Computed values

## gas-phase ion-pair formation e⁻ + MoCl5(NHMe2) → MoCl5⁻ + HNMe2⁺ + e⁻
B2GP-PLYP-D3(BJ)//ωB97X-D3(BJ) results
remark: not checked against measurements
thermochemical onset at 0 K: 5.46 eV

## Rh2Si in Pnma, (101) surface, outer planes as cut: Rh/Si/Rh/Rh at depths of 0.0/0.4/0.6/0.8 Å, axes: 5.5 × 3.9 × 7.4 Å
rev-vdW-DF2 results
remark: not checked against measurements
WF: 5.00 eV

## the reaction MoO2I* → MoO2* + I* on Mo(110)
r2SCAN+rVV10//rev-vdW-DF2 results
remark: this method puts whole depositions too far uphill; a bond is so stretched that an adsorbate may be little more than its pieces
ΔE_r (each adsorbed species calculated separately): -0.19 eV

## CaO⁻ → O⁻ + Ca (gas phase)
ωB97M-V//ωB97X-D3(BJ) results
remark: not checked against measurements
dissociation energy at 0 K: 3.20 eV

## NbAl₃ in I4/mmm, #139, Si at the Al position (Si_Al), Al sublattice 4d, Strukturbericht D0_22
r2SCAN results
relaxation volume V_rel calculated with a supercell of 256 lattice sites: -3.7 Å³
separation between the defect atom and its nearest Al neighbour: 2.69 Å
Bader net charge of the silicon atom forming the defect: -1.51 e

## non-crystalline In–Ga–Zn oxide with [In]:[Ga]:[Zn] = 2:1:3, O atom (bonded to 1 In, 1 Ga and 2 Zn; 3.34 Å from the defect) at an O vacancy (charge 0; the missing O was bonded to 1 In, 1 Ga and 2 Zn; nearest metals Ga at 1.7 Å, In at 1.9 Å, Zn at 2.0 Å, Zn at 2.6 Å and Ga at 2.8 Å)
HSE06 on r2SCAN geometries results
remark: such values missed their lab check; a learned potential made the glass; it may ionize in a larger cell; the sign means little, as η is near 1
C_Q(¹⁷O): -3.74 MHz

## 3C-GaP, Ru at the Ga position (Ru_Ga), N↑ − N↓ equivalent to 1 μB at q = 0 and 2 μB at q = -1
DD-r2SCAN + one-dimensional multiphonon theory with HSE06 coupling results
remark: the spin is unsure; from an extrapolated curve; other routes probably dominate; such values missed their lab check badly, and real capture can be far faster
electron capture cross-section σ_n at 300 K via direct multiphonon emission, defect charge q = 0 before capture: 2.3e-24 cm²

## alpha-quartz SiO₂ in P3₂21, #154, Fe at the Si position (Fe_Si), charge +1, spin 3/2, about C2 symmetry, nucleus: Fe with 4 O at 1.69 Å, part of the defect and with the most spin
HSE06 results
net spin within the atom's Voronoi cell: 2.643 electrons
integrated s spin density inside the atomic PAW sphere: 0.011 electrons
p-orbital spin population in the atom's PAW sphere: 0.028 electrons
d-orbital spin population in the atom's PAW sphere: 2.564 electrons

## gaseous InMe2(NMe3), name: dimethyl(trimethylamine)indium
binary-encounter-Bethe (BEB) theory on Hartree-Fock orbitals with an ωB97M-V threshold results
remark: not checked against measurements
total electron ionization cross section at 8 eV: 0.670 Å²
total electron ionization cross section at 10 eV: 1.35 Å²
total electron ionization cross section at 12 eV: 2.22 Å²
total electron ionization cross section at 15 eV: 3.88 Å²
total electron ionization cross section at 20 eV: 8.13 Å²
total electron ionization cross section at 30 eV: 14.4 Å²

## (OH + H)/Ge(100)-(2×1) with one pair on every dimer and all pairs oriented alike along the row, band of the Ge-H stretch of GeH bonded to three Ge (one mode per cell) at the reacting site before the step O-H* + MoO2Cl2 → O-MoO2Cl* + HCl, slab model with a cell area of 1.3 nm²
r2SCAN+rVV10 results
average bond length for the stretching mode: 1.539 Å
Cartesian force constant of the bonded pair projected onto the bond axis: 15.2 eV/Å²

## gaseous BH3(NMe3)⁺, doublet, cation of: trihydrido(trimethylamine)boron
ωB97X-D3(BJ) results
shortest centre–ligand B–H bond distance: 1.183 Å
max. central atom-ligand distance d(B-H): 1.278 Å
distance between B and N: 1.540 Å
smallest ∠(H–B–H): 55 °
maximum bond angle θ(H-B-H): 118 °
smallest H–B–N bond angle: 114 °

## gas-phase reaction Si(nPr)(OMe)3 + NH3 → Si(NH2)(OMe)3 + C3H8
r2SCAN-D4//PBE0-D3(BJ) results
298 K reaction enthalpy: -67.3 kJ mol⁻¹

## Si-I, Ir at a substitutional site (Ir_Si), lowest-energy structure taken separately for each charge
HSE06 results
Fermi level above E_V at which the stable charge state changes between +1 and 0, for a hydrostatic volume change of -1.5%: 0.607 eV
Fermi level above E_V at which the stable charge state changes between +1 and 0, for a hydrostatic volume change of +1.5%: 0.614 eV
thermodynamic transition level +1/0 above the valence band edge for -2% biaxial strain on (001), in the most stable defect orientation: 0.401 eV
thermodynamic transition level +1/0 above the valence band edge for +2% biaxial strain on (001), in the most stable defect orientation: 0.372 eV
CTL (+1/0) from the valence band edge at -1% strain, [110] uniaxial loading, most favourable orientation: 0.507 eV

## gas-phase reaction GeF3(OH) → GeF3 + OH
PBE0-D3(BJ) results
d(Ge-O) to the leaving ligand in the reactant: 1.723 Å
cumulative Wiberg-Mayer bond order of the leaving ligand to the remaining fragment: 0.87
compliance-based force constant of the bond that breaks: 477 N/m
Σq_Bader over the atoms of the leaving ligand, reactant state: -0.58 e
electronic bond dissociation energy without fragment relaxation: 430 kJ mol⁻¹

## Y/Ta co-doped tetragonal Hf₀.₅Zr₀.₅O₂ (P42/nmc) with 6.25% Y and 6.25% Ta on the cation sites, film constrained in plane to the (001) net of the polar phase, biaxially strained by -2%, own lowest-energy orientation, alloy modeled by one Hf₁₄Zr₁₄Y₂Ta₂O₆₄ SQS
PBEsol results
remark: the same calculation in r2SCAN+rVV10 missed its lab check; functionals disagree widely
one third of the trace of the static dielectric tensor at fixed strain: 53.6
out-of-plane static dielectric constant at fixed strain, with the fourfold axis along the film normal: 23.1
smallest principal component of the clamped static dielectric tensor: 22.8
intermediate principal value of the clamped static dielectric tensor: 65.3
ε_max^S (static, largest principal value): 72.7

## transition state of the gas-phase protolysis MoCp(CO)2(NO) + N2H4 → Mo(NH2NH)(CO)2(NO) + CpH, reaction path with 2S+1 = 1
ωB97X-D3(BJ) results
Mo-C distance (breaking bond): 2.61 Å
MBO(Mo–C) for the breaking bond: 0.63
H-N distance (breaking bond): 1.39 Å
MBO(H–N) for the breaking bond: 0.31
length of the forming Mo–N bond: 2.14 Å
Mo–N Mayer bond order (forming bond): 0.84

## InGaZnO4 in P2/m, vacancy of In, with its cations ordered, in its lowest form at each charge
r2SCAN results
remark: a doubtful state; the supercell may bias an open shell's anisotropy; not checked against measurements
slope of the defect formation energy versus biaxial strain in the (001) plane (tensile positive) for charge state 0: 66 meV/%
strain derivative of the defect formation energy under uniaxial tension along [100], charge state 0: 21 meV/%

## gas-phase reaction NH3 + Si(OCH3)(OSiH3)3 → CH3OH + Si(NH2)(OSiH3)3, second reactant: a molecular model of a methoxy group; surface modeled: silica
ωB97X-D3(BJ) results
H-O bond length in the first product (bond formed by the reaction): 0.96 Å
Mayer bond order (MBO) of the newly formed H–O bond in the first product: 0.98
Si–N internuclear separation for the new bond in the second-listed product: 1.70 Å
Si-N Mayer BO (bond formed, product 2): 1.31
partial atomic charge (Hirshfeld) of the reaction-center Si in product 2: 0.58 e

## amorphous In-Zn oxide (In:Zn = 1:3), O atom (bonded to 1 In and 3 Zn at 1.91 to 2.16 Å) (the highest in coupling of 3 such), defect-free, quenched sample 4
HSE06 on r2SCAN geometries results
remark: such values missed their lab check; a learned potential made the glass
C_Q(¹⁷O): 3.02 MHz

## isolated neutral Li–C atom pair, lowest-lying state found, unrestricted orbitals
scalar-relativistic r2SCAN results
expectation value of the S² operator with the atoms 0.25 Å apart: 0.76
expectation value of the S² operator with the atoms 0.3 Å apart: 0.76
expectation value of the S² operator with the atoms 0.35 Å apart: 0.76
expectation value of the S² operator with the atoms 0.4 Å apart: 0.76
expectation value of the S² operator with the atoms 0.45 Å apart: 0.76
expectation value of the S² operator with the atoms 0.5 Å apart: 0.76

## a free-standing (100) film of 6 cation layers cut from antipolar orthorhombic (Pbca) HfO2, indexed on a 10.0 × 5.2 × 5.0 Å cell, with 1 NH3 taken up on each face per 26 Å² cell
one-shot HSE06 on r2SCAN+rVV10 orbitals and geometries results
remark: not checked against measurements; sensitive to the arrangement of H
ionisation energy change ΔIE from the bare film (bulk band-edge reference, two-face average): -2.15 eV

## hydroxylated monoclinic ZrO2(-111), with 4.5 bridging OH per nm², reaction O-H* + HfCp(NMe2)3 → O-Hf(NMe2)3* + CpH (HfCp(NMe2)3 = (cyclopentadienyl)tris(dimethylamido)hafnium), 1.33 nm² cell, gas at 10 Pa
transition-state theory on HSE06-D3(BJ)//r2SCAN+rVV10 results
remark: r2SCAN+rVV10 missed its lab check on sticking probabilities; a lower, reacted state exists; includes a rearrangement of the surface; other bonds change too; with estimated vibrations
lg(r_net / s⁻¹) per site, competing pathways excluded, T = 150 °C: 4.1
lg(r_net / s⁻¹) per site, competing pathways excluded, T = 250 °C: 3.0
lg(r_net / s⁻¹) per site, competing pathways excluded, T = 350 °C: 1.6
lg(r_net / s⁻¹) per site, competing pathways excluded, T = 450 °C: 0.6

## GaSb-I, Mg at the Ga position (Mg_Ga), -1 charge state, 1 × 10²⁰ defects per cm³, excluding phonon scattering by free carriers
HSE06 (partly with r2SCAN force constants) + T-matrix and Boltzmann transport results
remark: the same calculation in r2SCAN missed its lab check on dopants that give free carriers; the defect's scattering is probably a little low
reduction in lattice thermal conductivity at 300 K: 38 %
increase in thermal resistivity at 300 K: 15 m K/kW

## substitutional Ti on one Si site 2.5 Å below the Si-terminated (112) surface of tetragonal MoSi₂
rev-vdW-DF2 results
remark: this method missed its lab check on pure metals
Ti_Si defect formation energy with chemical potentials from solid Ti and solid Si: 0.17 eV
segregation energy E_seg with respect to the same type of site at a depth of 4.4 Å (negative if this site is favoured): -0.40 eV